Simulation summary

According to r²SCAN, MgRh4Ga3 (space group R-3m) has a TCR at room temperature of 0.37 % per K, an electrical resistivity at 77 K of 0.64 μΩ cm, a 300 K resistivity of a 8 nm line along the most conductive of the three axes of 25 μΩ cm, a current-weighted electron mean free path at room temperature of 53 nm, a Drude momentum relaxation time at room temperature of 51 fs and a κ_e (Wiedemann–Franz, 300 K) of 170 W m-1 K-1.
At the r²SCAN level, hexagonal ZnNiLa (space group P-62m) shows a TCR at room temperature of 0.34 % per K, an electrical resistivity at 77 K of 16 μΩ cm, a 300 K resistivity of a 8 nm line along the most conductive of the three axes of 59 μΩ cm, a current-weighted electron mean free path at room temperature of 2.4 nm, a Drude momentum relaxation time at room temperature of 5.0 fs and a κ_e (Wiedemann–Franz, 300 K) of 9.9 W m-1 K-1.
At the r²SCAN level, C54 titanium digermanide shows a TCR at room temperature of 0.38 % per K, an electrical resistivity at 77 K of 1.7 μΩ cm, a 300 K resistivity of a 8 nm line along the most conductive of the three axes of 28 μΩ cm, a current-weighted electron mean free path at room temperature of 11 nm, a Drude momentum relaxation time at room temperature of 14 fs and a κ_e (Wiedemann–Franz, 300 K) of 52 W m-1 K-1.
According to PBEsol+SOC, cubic Al2IrRh (space group Fm-3m) has a TCR at room temperature of 0.39 % per K, an electrical resistivity at 77 K of 0.82 μΩ cm, a 300 K resistivity of a 8 nm line along the most conductive of the three axes of 40 μΩ cm, a current-weighted electron mean free path at room temperature of 49 nm, a Drude momentum relaxation time at room temperature of 39 fs and a κ_e (Wiedemann–Franz, 300 K) of 110 W m-1 K-1.
At the PBEsol+SOC level, TiSb2 (space group I4/mcm) shows a TCR at room temperature of 0.37 % per K, an electrical resistivity at 77 K of 7.7 μΩ cm, a 300 K resistivity of a 8 nm line along the most conductive of the three axes of 91 μΩ cm, a current-weighted electron mean free path at room temperature of 15 nm, a Drude momentum relaxation time at room temperature of 39 fs and a κ_e (Wiedemann–Franz, 300 K) of 15 W m-1 K-1.
According to r²SCAN, anti-CdI2-type ditantalum carbide has a TCR at room temperature of 0.41 % per K, an electrical resistivity at 77 K of 1.8 μΩ cm, a 300 K resistivity of a 8 nm line along the most conductive of the three axes of 39 μΩ cm, a current-weighted electron mean free path at room temperature of 18 nm, a Drude momentum relaxation time at room temperature of 24 fs and a κ_e (Wiedemann–Franz, 300 K) of 52 W m-1 K-1.
At the r²SCAN level, hexagonal CuYSi (space group P63/mmc) shows a TCR at room temperature of 0.37 % per K, an electrical resistivity at 77 K of 6.2 μΩ cm, a 300 K resistivity of a 8 nm line along the most conductive of the three axes of 67 μΩ cm, a current-weighted electron mean free path at room temperature of 8.5 nm, a Drude momentum relaxation time at room temperature of 13 fs and a κ_e (Wiedemann–Franz, 300 K) of 16 W m-1 K-1.
At the r²SCAN level, trigonal Ga3Pd2 (space group P-3m1) shows a TCR at room temperature of 0.35 % per K, an electrical resistivity at 77 K of 3.4 μΩ cm, a 300 K resistivity of a 8 nm line along the most conductive of the three axes of 28 μΩ cm, a current-weighted electron mean free path at room temperature of 9.0 nm, a Drude momentum relaxation time at room temperature of 8.9 fs and a κ_e (Wiedemann–Franz, 300 K) of 41 W m-1 K-1.
At the r²SCAN level, YNi2Si2 (space group I4/mmm) shows a TCR at room temperature of 0.38 % per K, an electrical resistivity at 77 K of 2.2 μΩ cm, a 300 K resistivity of a 8 nm line along the most conductive of the three axes of 19 μΩ cm, a current-weighted electron mean free path at room temperature of 7.3 nm, a Drude momentum relaxation time at room temperature of 11 fs and a κ_e (Wiedemann–Franz, 300 K) of 44 W m-1 K-1.
At the r²SCAN level, B2 ScZn (space group Pm-3m) shows a TCR at room temperature of 0.36 % per K, an electrical resistivity at 77 K of 3.2 μΩ cm, a 300 K resistivity of a 8 nm line along the most conductive of the three axes of 31 μΩ cm, a current-weighted electron mean free path at room temperature of 5.5 nm, a Drude momentum relaxation time at room temperature of 11 fs and a κ_e (Wiedemann–Franz, 300 K) of 36 W m-1 K-1.
At the r²SCAN level, tetragonal GaCaN (space group P4/nmm) shows a TCR at room temperature of 0.38 % per K, an electrical resistivity at 77 K of 2.3 μΩ cm, a 300 K resistivity of a 8 nm line along the most conductive of the three axes of 21 μΩ cm, a current-weighted electron mean free path at room temperature of 18 nm, a Drude momentum relaxation time at room temperature of 20 fs and a κ_e (Wiedemann–Franz, 300 K) of 52 W m-1 K-1.
According to r²SCAN, monoclinic ordered TiGe0.25Si0.75 (space group P21/m) has a TCR at room temperature of 0.41 % per K, an electrical resistivity at 77 K of 2.1 μΩ cm, a 300 K resistivity of a 8 nm line along the most conductive of the three axes of 61 μΩ cm, a current-weighted electron mean free path at room temperature of 15 nm, a Drude momentum relaxation time at room temperature of 38 fs and a κ_e (Wiedemann–Franz, 300 K) of 29 W m-1 K-1.
According to r²SCAN, hexagonal Al2Pd4HfY (space group P-6m2) has a TCR at room temperature of 0.36 % per K, an electrical resistivity at 77 K of 3.6 μΩ cm, a 300 K resistivity of a 8 nm line along the most conductive of the three axes of 26 μΩ cm, a current-weighted electron mean free path at room temperature of 6.2 nm, a Drude momentum relaxation time at room temperature of 10 fs and a κ_e (Wiedemann–Franz, 300 K) of 35 W m-1 K-1.
According to PBEsol+SOC, monoclinic calcium diantimonide (space group P21/m) has a TCR at room temperature of 0.34 % per K, an electrical resistivity at 77 K of 7.7 μΩ cm, a 300 K resistivity of a 8 nm line along the most conductive of the three axes of 46 μΩ cm, a current-weighted electron mean free path at room temperature of 7.4 nm, a Drude momentum relaxation time at room temperature of 7.0 fs and a κ_e (Wiedemann–Franz, 300 K) of 21 W m-1 K-1.
According to r²SCAN, hexagonal Ir3ErB2 (space group P6/mmm) has a TCR at room temperature of 0.35 % per K, an electrical resistivity at 77 K of 11 μΩ cm, a 300 K resistivity of a 8 nm line along the most conductive of the three axes of 36 μΩ cm, a current-weighted electron mean free path at room temperature of 4.1 nm, a Drude momentum relaxation time at room temperature of 4.8 fs and a κ_e (Wiedemann–Franz, 300 K) of 14 W m-1 K-1.
At the r²SCAN level, cubic Sn2Ir (space group Fm-3m) shows a TCR at room temperature of 0.35 % per K, an electrical resistivity at 77 K of 2.9 μΩ cm, a 300 K resistivity of a 8 nm line along the most conductive of the three axes of 30 μΩ cm, a current-weighted electron mean free path at room temperature of 8.5 nm, a Drude momentum relaxation time at room temperature of 9.0 fs and a κ_e (Wiedemann–Franz, 300 K) of 49 W m-1 K-1.
According to r²SCAN, Sc2BC2 (space group I4/mmm) has a TCR at room temperature of 0.49 % per K, an electrical resistivity at 77 K of 0.92 μΩ cm, a current-weighted electron mean free path at room temperature of 8.0 nm, a Drude momentum relaxation time at room temperature of 16 fs, a κ_e (Wiedemann–Franz, 300 K) of 36 W m-1 K-1 and an intraband plasma frequency Ω_p of 3.9 eV.
At the r²SCAN level, tetragonal Ni2NdAs2 (space group P4/nmm) shows a TCR at room temperature of 0.35 % per K, an electrical resistivity at 77 K of 5.8 μΩ cm, a 300 K resistivity of a 8 nm line along the most conductive of the three axes of 53 μΩ cm, a current-weighted electron mean free path at room temperature of 8.9 nm, a Drude momentum relaxation time at room temperature of 11 fs and a κ_e (Wiedemann–Franz, 300 K) of 25 W m-1 K-1.
According to r²SCAN, ScPd5As (space group P4/mmm) has a TCR at room temperature of 0.36 % per K, an electrical resistivity at 77 K of 2.9 μΩ cm, a 300 K resistivity of a 8 nm line along the most conductive of the three axes of 49 μΩ cm, a current-weighted electron mean free path at room temperature of 24 nm, a Drude momentum relaxation time at room temperature of 30 fs and a κ_e (Wiedemann–Franz, 300 K) of 43 W m-1 K-1.
According to PBEsol+SOC, rhombohedral Sn4As3 (space group R-3m) has a TCR at room temperature of 0.35 % per K, an electrical resistivity at 77 K of 3.4 μΩ cm, a 300 K resistivity of a 8 nm line along the most conductive of the three axes of 30 μΩ cm, a current-weighted electron mean free path at room temperature of 9.7 nm, a Drude momentum relaxation time at room temperature of 9.2 fs and a κ_e (Wiedemann–Franz, 300 K) of 40 W m-1 K-1.
At the r²SCAN level, hcp magnesium metal shows a TCR at room temperature of 0.38 % per K, an electrical resistivity at 77 K of 0.52 μΩ cm, a 300 K resistivity of a 8 nm line along the most conductive of the three axes of 13 μΩ cm, a current-weighted electron mean free path at room temperature of 27 nm, a Drude momentum relaxation time at room temperature of 22 fs and a κ_e (Wiedemann–Franz, 300 K) of 180 W m-1 K-1.
At the PBEsol+SOC level, tetragonal AlGa2Ta (space group I-4m2) shows a TCR at room temperature of 0.38 % per K, an electrical resistivity at 77 K of 4.1 μΩ cm, a 300 K resistivity of a 8 nm line along the most conductive of the three axes of 100 μΩ cm, a current-weighted electron mean free path at room temperature of 28 nm, a Drude momentum relaxation time at room temperature of 43 fs and a κ_e (Wiedemann–Franz, 300 K) of 23 W m-1 K-1.
According to r²SCAN, tetradymite-type Hf2PTe2 (space group R-3m) has a TCR at room temperature of 0.36 % per K, an electrical resistivity at 77 K of 8.0 μΩ cm, a 300 K resistivity of a 8 nm line along the most conductive of the three axes of 44 μΩ cm, a current-weighted electron mean free path at room temperature of 5.7 nm, a Drude momentum relaxation time at room temperature of 8.2 fs and a κ_e (Wiedemann–Franz, 300 K) of 17 W m-1 K-1.
At the r²SCAN level, Zr2Cd (space group I4/mmm) shows a TCR at room temperature of 0.35 % per K, an electrical resistivity at 77 K of 6.9 μΩ cm, a 300 K resistivity of a 8 nm line along the most conductive of the three axes of 49 μΩ cm, a current-weighted electron mean free path at room temperature of 4.6 nm, a Drude momentum relaxation time at room temperature of 7.2 fs and a κ_e (Wiedemann–Franz, 300 K) of 19 W m-1 K-1.